DFT results

ordered PtS0.8SeTe0.2 [P3m1, No. 156]; r2SCAN+D3(BJ); mean density of states in a window of roughly ±0.4 eV centred on EF 0.228 states/eV per atom